Calculated properties

crystal & symmetry & functional & result \\
\hline
Cs3La2AcS6 & C2/m & r²SCAN+rVV10 shifted to the HSE06 gap & index of refraction at 589 nm for light polarized perpendicular to the ab-plane 2.15; RI at 589 nm (along b) 2.24; a-axis refractive index at 589 nm 2.24 \\
intermetallic Y7Cu3 & P6_3mc & r²SCAN & Js 0.10 T; spin polarization P at the Fermi energy -12 % \\
UAsTe & I4/mmm & r²SCAN & centre of gravity of the occupied As 4p states with respect to the Fermi energy -3.01 eV; Te 5s electron count per atom (filled states) 1.6; centre of gravity of the occupied Te 5s states with respect to the Fermi energy -11.16 eV; Te 5p electron count per atom (filled states) 4.2; centre of gravity of the occupied Te 5p states with respect to the Fermi energy -2.82 eV \\
intermetallic Y3HfFe8 & R3m & r²SCAN & mean Y Bader volume 14.8 Å^3; mean Hf Bader volume 16.3 Å^3; mean Fe Bader volume 16.4 Å^3 \\
intermetallic Mo2Co3Ga & P6_3/mmc & r²SCAN & Mo 4d electron count per atom (filled states) 5.3; centre of gravity of the occupied Mo 4d states with respect to the Fermi energy -2.50 eV; Co 3d electron count per atom (filled states) 7.7; centre of gravity of the occupied Co 3d states with respect to the Fermi energy -3.08 eV; Ga 4s electron count per atom (filled states) 1.2; centre of gravity of the occupied Ga 4s states with respect to the Fermi energy -8.01 eV \\
KPO3 & P2_1/c & r²SCAN & energy separation between the two highest valence bands 0.00 eV \\
intermetallic RuZn3 & I4/mmm & r²SCAN & average Ru Bader charge -0.52 e; average Zn Bader charge 0.17 e \\
intermetallic Dy6Mn23 & Fm-3m & r²SCAN & N(EF) 0.43 per eV per atom \\
lithium lead yttrium chloride LiPbYCl6 & P-31c & r²SCAN+rVV10 shifted to the HSE06 gap & static refractive index n(0) 1.87; high-frequency relative permittivity 3.50; index of refraction n for 589 nm light 1.92; optical anisotropy Δn in the long-wavelength limit 0.007; birefringence (λ = 589 nm) 0.006; constringence 27 \\
magnesium iron phosphide Mg2Fe12P7 & Pm & r²SCAN & mean Mg Bader volume 5.5 Å^3; mean Fe Bader volume 10.8 Å^3; mean P Bader volume 17.0 Å^3 \\
C10H16Br6In2P2 & Pm & r²SCAN+rVV10 & shear modulus μ 4.0 GPa; Young's modulus of elasticity 10.5 GPa; Poisson ratio 0.31; volumetric mass density 2.60 g/cm^3; bulk modulus 9.2 GPa; universal anisotropic index 1.1 \\
intermetallic KAu4In6 & P-6m2 & r²SCAN & N(EF) 0.31 per eV per atom \\
intermetallic MgPdCuIn & F-43m & r²SCAN & unscreened Drude plasma energy 8.19 eV; position of the lowest plasmon resonance 2.22 eV; width of the transparent region above the plasmon frequency 0.00 eV; −Re(ε)/Im(ε) at a wavelength of 633 nm 2.9; solar-weighted absorptance of an optically thick sample 24 %; luminous transmittance of a 10 nm thick film 62 % \\
CaPtGaSn & Cmc21 & r²SCAN & B0 74 GPa \\
barium silver cobalt fluoride Ba2AgCo3F12 & C2/m & r²SCAN+U & shortest Co–F bond length 1.80 Å; shortest Ba–F bond length 2.50 Å; shortest Ag–F bond length 2.52 Å \\
MgCoRhAl & F-43m & r²SCAN & average Mg Bader charge 1.59 e; average Co Bader charge -0.95 e; average Rh Bader charge -2.32 e; average Al Bader charge 1.68 e \\
V6Cr5Si & Immm & r²SCAN & PDOS(EF) of vanadium 3d orbitals per eV per atom of V 0.75; PDOS(EF) of chromium 3d orbitals per eV per atom of Cr 0.49; PDOS(EF) of silicon 3p orbitals per eV per atom of Si 0.25 \\
lead palladium uranium sulfide Pb2PdUS5 & Cmc2_1 & r²SCAN & theoretical band gap in the presence of spin-orbit coupling 0.00 eV \\
copper nickel manganese selenide CuNiMnSe4 & Imma & r²SCAN & Se 4p electron count per atom (filled states) 4.6; centre of gravity of the occupied Se 4p states with respect to the Fermi energy -3.56 eV \\
sodium thallium silver chloride NaTlAg2Cl6 & R3 & r²SCAN+rVV10 & me* 0.64 m₀ \\
SrCeAgSe2S & Cmcm & HSE06 & theoretical band gap 2.33 eV \\
intermetallic HfIn2 & Cmmm & r²SCAN & interband contribution to ε2 at 3 eV 20; interband contribution to ε2 at 5 eV 10 \\
palladium vanadium oxide PdV2O6 & C2/m & r²SCAN & V/N 11.1 Å³/atom \\
zirconium niobium germanide Zr2NbGe & P4/mmm & r²SCAN & ΔEf -0.41 eV per atom \\
SnSbSe4 & P2/m & r²SCAN+rVV10 & theoretical band gap in the presence of spin-orbit coupling 0.00 eV \\
vanadium platinum nitride V2PtN & R-3m & r²SCAN & shortest V–N bond length 1.98 Å; shortest V–Pt bond length 2.74 Å \\
yttrium gallium oxide Y3GaO & Cmcm & r²SCAN & N(EF) 0.50 per eV per atom \\
lanthanum magnesium nitride La6Mg2N & Fm-3m & r²SCAN & electric field gradient Vzz at La -5.36 ×10²¹ V/m²; asymmetry parameter of the electric field gradient at La 0.00; La quadrupolar coupling magnitude 26.7 MHz; position of the highest-frequency peak in the lanthanum NQR spectrum 5.72 MHz; electric field gradient Vzz at Mg 0.00 ×10²¹ V/m²; electric field gradient Vzz at N 0.00 ×10²¹ V/m² \\
NdPdGe2 & Cmcm & r²SCAN & N(EF) 0.33 per eV per atom \\
LaAgTeSe & P2_1/c & HSE06 & theoretical band gap 1.21 eV \\
lanthanum bismuth antimonide La4Bi2Sb & I-42d & r²SCAN+rVV10 & PDOS(EF) of lanthanum 5d orbitals per eV per atom of La 1.35; PDOS(EF) of lanthanum 4f orbitals per eV per atom of La 0.10; PDOS(EF) of bismuth 6s orbitals per eV per atom of Bi 0.008; PDOS(EF) of bismuth 6p orbitals per eV per atom of Bi 0.11; PDOS(EF) of antimony 5s orbitals per eV per atom of Sb 0.008; PDOS(EF) of antimony 5p orbitals per eV per atom of Sb 0.11 \\
Na5CoO2Te & P4/mmm & r²SCAN & net magnetic moment μ 0.00 μB per atom \\